crystal  space group  system  method  remark  result
Pa-3 CuS2(100) on F-43m BeS(110)  -  -  r2SCAN+rVV10  -  shortest distance across 2.23 Å; interface dipole -0.497 eV
fluorite CaF₂(111) on scheelite CaWO₄(112)  -  -  r2SCAN+rVV10  -  work of separation 0.840 J/m²; shortest distance across 2.19 Å; interface dipole 0.170 eV
fcc Al(110) contact on α-Mg₃Sb₂(10-11)  -  -  r2SCAN+rVV10 with HSE06 band edges  this method failed a lab check: a barrier's change between two metals on one substrate  electron barrier 0.0853 eV; hole barrier 0.432 eV
V4N  P3121  (01-11) surface  r2SCAN  -  surface energy 2.62 J/m2
cubic Fe(110) contact on zinc-blende BeTe(110)  -  -  r2SCAN+rVV10 with HSE06 band edges  this method failed a lab check: a barrier's change between two metals on one substrate  electron barrier 1.18 eV; hole barrier 1.20 eV
cubic SrTiO₃(110) on SiC(110) (F-43m)  -  -  r2SCAN+rVV10  -  work of separation 3.02 J/m²; shortest distance across 1.67 Å; interface dipole -1.38 eV
Al₃Nb₂Hf₃N  P6₃/mcm, no. 193  -  r2SCAN  -  formation energy -0.78 eV/atom
fcc Ag(100) on perovskite CaSnO₃(010)  -  -  r2SCAN+rVV10  this method failed a lab check: work of separation  work of separation 1.25 J/m²
rock-salt ThSe(100) on cubic C(111)  -  -  r2SCAN+rVV10  -  shortest distance across 2.35 Å
CoFeHf₂Sb₂  P-4m2, no. 115  -  r2SCAN  -  bulk modulus 139 GPa
trigonal MgCl₂(0001) on cubic C(110)  -  -  r2SCAN+rVV10  -  shortest distance across 3.34 Å
β-Ta₂N(10-10) on c-BN(110)  -  -  r2SCAN+rVV10  this method failed a lab check: work of separation  work of separation 2.32 J/m²